| Compound | Case | Functional | Remark | Result |
|---|---|---|---|---|
| bare Ru(0001) | reaction [C4H9S]* + HfCp2Cl2 → Cl* + [C4H9S]Hf(C5H5)2Cl (HfCp2Cl2 = dichlorobis(cyclopentadienyl)hafnium) at a full inhibitor layer of butanethiol (bound by BuSH → C4H9S* + ½ H2; 5.7 per nm²), 1.57 nm² cell, gas at 10 Pa | transition-state theory on rev-vdW-DF2//r2SCAN+rVV10 | not checked against measurements; from a constrained structure, not a true saddle; with estimated vibrations | log10[k(250 °C)/s⁻¹] for the adsorbed precursor state reacting -63.8 |
| a-Si3N4 with 4.3 NH2/nm² and 4.3 NH/nm² | reaction Ru(cymene)(chd) → Ru(cymene)* + chd (Ru(cymene)(chd) = (1,3-cyclohexadiene)(p-cymene)ruthenium), cell footprint 1.16 nm², gas pressure set to 10 Pa | transition-state theory on rev-vdW-DF2//r2SCAN+rVV10 | this method missed its lab check on sticking probabilities; a lower path may exist; its edge-sharing tetrahedra may be unusually reactive; one patch of a glass that a learned potential made; the slab has a lower form; with estimated vibrations | log10[k(250 °C)/s⁻¹] for the adsorbed precursor state reacting -14.0 |
| Co native oxide surface model: wurtzite CoO(0001), 5.7 OH/nm², all bridging | reaction Ru(tmm)(CO)3 → Ru(tmm)(CO)2* + CO (Ru(tmm)(CO)3 = tricarbonyl(trimethylenemethane)ruthenium) at a full inhibitor layer of acetylacetone (enol) (bound by Hacac + OH* → C5H7O2* + H2O; 2.8 per nm²), cell footprint 1.40 nm², gas pressure set to 10 Pa | transition-state theory on HSE06-D3(BJ)//r2SCAN+rVV10 | not checked against measurements; a higher saddle may lie on the way; with estimated vibrations | log10[k(250 °C)/s⁻¹] for the adsorbed precursor state reacting -13.9 |
| a-HfO2 (6.7 OH/nm²) | reaction MoCl5 → MoCl4* + Cl* at a full inhibitor layer of butylphosphonic acid (bound by BuPO3H2 + OH* → PC4H10O3* + H2O; 3.3 per nm²), cell footprint 1.19 nm², gas pressure set to 10 Pa | transition-state theory on optB88-vdW//r2SCAN+rVV10 | not checked against measurements; an unconfirmed saddle; one patch of a glass that a learned potential made; with estimated vibrations | log10[k(400 °C)/s⁻¹] for the adsorbed precursor state reacting 2.4 |
| bare W(110) | reaction Hf(MeCp)2Me(OMe) → Hf(MeCp)2(OMe)* + Me* (Hf(MeCp)2Me(OMe) = methoxo(methyl)bis(methylcyclopentadienyl)hafnium) at a full inhibitor layer of ethanol (bound by EtOH → C2H5O* + ½ H2; 6.7 per nm²), less one molecule per cell,, 1.48 nm² cell, gas at 10 Pa | transition-state theory on optB88-vdW//r2SCAN+rVV10 | not checked against measurements; an unconfirmed saddle; the reference layer relaxed to a lower form; with estimated vibrations | log10[k(250 °C)/s⁻¹] for the adsorbed precursor state reacting -9.9 |
| clean Co(0001) surface | reaction Hf(NMe2)4 → Hf(NMe2)3* + NMe2* (Hf(NMe2)4 = tetrakis(dimethylamido)hafnium) at a full inhibitor layer of acetylacetone (enol) (bound by Hacac → C5H7O2* + ½ H2; 2.7 per nm²), less one molecule per cell,, cell footprint 1.47 nm², gas pressure set to 10 Pa | transition-state theory on rev-vdW-DF2//r2SCAN+rVV10 | not checked against measurements; an unconfirmed saddle; the inhibitors move aside, over an unknown barrier; with estimated vibrations | log10[k(250 °C)/s⁻¹] for the adsorbed precursor state reacting 10.1 |
| Si0.5Ge0.5(100)-(2×1):H (1 H per dimer atom) | reaction Si-H* + GeH4 → Si-GeH3* + H2, cell footprint 1.22 nm², gas pressure set to 10 Pa | transition-state theory on ωB97M-V//r2SCAN+rVV10 | r2SCAN+rVV10 missed its lab check on sticking probabilities; one random arrangement of the alloy; other bonds change too; with estimated vibrations | log10[k(250 °C)/s⁻¹] for the adsorbed precursor state reacting -13.2 |
| hydroxylated monoclinic ZrO2(-111), with 4.5 bridging OH per nm² | reaction Ru(tmm)(CO)3 → Ru(tmm)(CO)2* + CO (Ru(tmm)(CO)3 = tricarbonyl(trimethylenemethane)ruthenium) at a full inhibitor layer of trimethoxy(propyl)silane (bound by Si(nPr)(OMe)3 + H* → SiC5H13O2* + CH4O; 2.3 per nm²), 1.33 nm² cell, gas at 10 Pa | transition-state theory on HSE06-D3(BJ)//r2SCAN+rVV10 | not checked against measurements; from a constrained structure, not a true saddle; with estimated vibrations | log10[k(250 °C)/s⁻¹] for the adsorbed precursor state reacting -41.2 |
| a-SiO2 (4.1 OH/nm²) | reaction O-[C5H13O2Si]* + MoO2Cl2 → O-MoOCl2(O[C5H13O2Si])* at a full inhibitor layer of trimethoxy(propyl)silane (bound by Si(nPr)(OMe)3 + H* → SiC5H13O2* + CH4O; 2.8 per nm²), less one molecule per cell,, cell footprint 1.45 nm², gas pressure set to 10 Pa | transition-state theory on ωB97M-V//r2SCAN+rVV10 | not checked against measurements; from a constrained structure, not a true saddle; one patch of a glass that a learned potential made; the slab has a lower form; the true top may be higher; with estimated vibrations | log10[k(400 °C)/s⁻¹] for the adsorbed precursor state reacting 3.5 |
| a-Al2O3 (7.2 OH/nm²) | reaction O-H* + Mo(PhEt)2 → O-Mo(PhEt)(PhEt·H)* (Mo(PhEt)2 = bis(ethylbenzene)molybdenum) at a full inhibitor layer of aniline (bound by aniline + OH* → C6H6N* + H2O; 4.5 per nm²), less one molecule per cell,, cell footprint 1.11 nm², gas pressure set to 10 Pa | transition-state theory on HSE06-D3(BJ)//r2SCAN+rVV10 | not checked against measurements; from a constrained structure, not a true saddle; one patch of a glass that a learned potential made; the slab has a lower form; with estimated vibrations | log10[k(250 °C)/s⁻¹] for the adsorbed precursor state reacting -55.8 |
| bare TiN(100) slab | reaction Ru(chd)(CO)3 → C9H7O3Ru* + H* (by C-H scission, with the H going to the surface's N; Ru(chd)(CO)3 = tricarbonyl(1,3-cyclohexadiene)ruthenium), cell footprint 1.16 nm², gas pressure set to 10 Pa | transition-state theory on optB88-vdW//r2SCAN+rVV10 | r2SCAN+rVV10 missed its lab check on sticking probabilities; with estimated vibrations | log10[k(250 °C)/s⁻¹] for the adsorbed precursor state reacting 1.3 |
| amorphous Ta2O5 with 4.7 OH per nm² | reaction O-H* + HfCl4 → O-HfCl3* + HCl at a full inhibitor layer of (dimethylamino)trimethylsilane (bound by SiMe3(NMe2) + H* → SiC3H9* + C2H7N; 3.9 per nm²), 1.27 nm² cell, gas at 10 Pa | transition-state theory on HSE06-D3(BJ)//r2SCAN+rVV10 | not checked against measurements; a higher saddle may lie on the way; an unconfirmed saddle; one patch of a glass that a learned potential made; the slab has a lower form; with estimated vibrations | log10[k(250 °C)/s⁻¹] for the adsorbed precursor state reacting -15.7 |
| Cu2O(100) with a bridging OH density of 5.6 nm⁻², as a model of the native oxide on Cu | reaction Mo(NMe2)4 → Mo(NMe2)3* + NMe2* (with further changes of bonds; Mo(NMe2)4 = tetrakis(dimethylamido)molybdenum), cell footprint 1.43 nm², gas pressure set to 10 Pa | transition-state theory on optB88-vdW//r2SCAN+rVV10 | r2SCAN+rVV10 missed its lab check on sticking probabilities; a lower path may exist; its electronic state is in doubt; with estimated vibrations | log10[k(250 °C)/s⁻¹] for the adsorbed precursor state reacting 2.9 |
| clean Cu(111) surface | reaction HfCp(NMe2)3 → Hf(C5H5)(NMe2)2* + NMe2* (HfCp(NMe2)3 = (cyclopentadienyl)tris(dimethylamido)hafnium) at a full inhibitor layer of iodoethane (bound by EtI → C2H5* + I*; 2.7 per nm²), cell footprint 1.48 nm², gas pressure set to 10 Pa | transition-state theory on rev-vdW-DF2//r2SCAN+rVV10 | not checked against measurements; a structure isn't fully relaxed; from a constrained structure, not a true saddle; the inhibitors move aside, over an unknown barrier; with estimated vibrations | log10[k(250 °C)/s⁻¹] for the adsorbed precursor state reacting -9.4 |
| OH-terminated a-WO3 (4.1 OH/nm²) as a model for tungsten native oxide | reaction O-[C3H9Si]* + Hf(NMe2)4 → O-Hf(NMe2)3* + [C3H9Si]NMe2 (Hf(NMe2)4 = tetrakis(dimethylamido)hafnium) at a full inhibitor layer of (dimethylamino)trimethylsilane (bound by SiMe3(NMe2) + H* → SiC3H9* + C2H7N; 2.7 per nm²), less one molecule per cell,, cell footprint 1.46 nm², gas pressure set to 10 Pa | transition-state theory on rev-vdW-DF2//r2SCAN+rVV10 | not checked against measurements; from a constrained structure, not a true saddle; one patch of a glass that a learned potential made; the constraint may raise the top; with estimated vibrations | log10[k(250 °C)/s⁻¹] for the adsorbed precursor state reacting -16.0 |
| clean Mo(110) surface | reaction Mo(CO)6 → Mo(CO)5* + CO* at a full inhibitor layer of benzenethiol (bound by PhSH → C6H5* + S* + ½ H2; 2.0 per nm²), cell footprint 1.54 nm², gas pressure set to 10 Pa | transition-state theory on rev-vdW-DF2//r2SCAN+rVV10 | not checked against measurements; with estimated vibrations | log10[k(250 °C)/s⁻¹] for the adsorbed precursor state reacting 4.4 |
| Si(100)-(2×1), with one H on each dimer atom | reaction SnCl4 → SnCl3* + Cl* (opening one of the surface's Si-Si bonds), 1.18 nm² cell, gas at 10 Pa | transition-state theory on optB88-vdW//r2SCAN+rVV10 | r2SCAN+rVV10 missed its lab check on sticking probabilities; other bonds change too; with estimated vibrations | log10[k(250 °C)/s⁻¹] for the adsorbed precursor state reacting 1.6 |
| amorphous Si2N2O with surface coverages of 1.7 nm⁻² for NH2, 3.4 nm⁻² for OH and 3.4 nm⁻² for NH | reaction O-H* + Si2H6 → O-SiH3* + SiH4, cell footprint 1.18 nm², gas pressure set to 10 Pa | transition-state theory on rev-vdW-DF2//r2SCAN+rVV10 | this method missed its lab check on sticking probabilities; its edge-sharing tetrahedra may be unusually reactive; one patch of a glass that a learned potential made; the slab has a lower form; with estimated vibrations | log10[k(250 °C)/s⁻¹] for the adsorbed precursor state reacting -3.3 |
| amorphous TiO2 with 4.1 OH per nm² | reaction [C2H3O2]* + MoCl5 → Cl* + [C2H3O2]MoCl4* at a full inhibitor layer of acetic acid (bound by AcOH + OH* → C2H3O2* + H2O; 4.1 per nm²), less one molecule per cell,, 1.46 nm² cell, gas at 10 Pa | transition-state theory on optB88-vdW//r2SCAN+rVV10 | not checked against measurements; an unconfirmed saddle; one patch of a glass that a learned potential made; other bonds change too; with estimated vibrations | log10[k(400 °C)/s⁻¹] for the adsorbed precursor state reacting 5.6 |
| disordered RuO2 on Ru(0001) with an OH density of 3.8 nm⁻² (ruthenium native-oxide model) | reaction HfCl4 → HfCl3* + Cl* at a full inhibitor layer of acetylacetone (enol) (bound by Hacac + OH* → C5H7O2* + H2O; 2.5 per nm²), cell footprint 1.57 nm², gas pressure set to 10 Pa | transition-state theory on rev-vdW-DF2//r2SCAN+rVV10 | not checked against measurements; its electronic state is in doubt; one patch of a glass that a learned potential made; with estimated vibrations | log10[k(250 °C)/s⁻¹] for the adsorbed precursor state reacting 3.1 |